Simulation summary

We ran PBE+U on NaCoVO4 (space group Cmcm) and found that its largest spin moment on one atom is 2.720 μB.

When SiZrCN (space group P4/mmm) is calculated with PBE, the bulk modulus is 207 GPa.

When MgZn₃S₄ (space group P4̄3m) (-1.5% biaxial strain in the (111) plane) is calculated with PET-MAD-S 1.6 (machine-learned potential), the volume is 20 Å³ per atom.

When YPbPI2 (space group P-6m2) is calculated with r2SCAN, the calculated band gap is 0.9 eV.

When Ti₂NbVS₈ (space group Pmmm) is calculated with PBEsol, the magnetic moment is 0.0 μB per atom.

We ran SCAN on MgHg₄Se₃Te₂ (space group R3m) and found that its calculated band gap is 0.0 eV.

When lead hafnate (space group P4mm) (+1.6% uniaxial strain along [001]) is calculated with PBEsol, the lattice constant a is 4.076 Å, the lattice constant c is 4.246 Å, the density is 10.21 g/cm³, the mean distance to the nearest neighbour is 2.127 Å, the shortest distance from O to its first shell of neighbours is 1.975 Å and the longest distance from O to its first shell of neighbours is 2.271 Å.

When Ti₂CoCu (space group P4/mmm) (+4.5% shear strain between [100] and [001]) is calculated with PBEsol, the density of states within about 0.2 eV of the Fermi level is 1.270 states/eV per atom, the spin polarisation near the Fermi level is -0.83 %, the energy relative to the unstrained cell is 3.666 meV/atom and the shear stress is 2.005 GPa.

When Au2Cu (space group P63/mmc) is calculated with EAM (force field), the volume is 15 Å³ per atom.

We ran r²SCAN+rVV10 on NiC₆ (space group P6/mmm) and found that its formation energy is 0.3 eV per atom.

When NaSbSeTe (space group R3m) is calculated with PBE, the volume is 29 Å³ per atom.

We ran PBE+D3(BJ) on Ga₄Se₃S (space group R3m) (-1.6% biaxial strain in the (0001) plane) and found that its energy relative to the unstrained cell is 4.814 meV/atom and its mean in-plane stress, positive in tension is -1.980 GPa.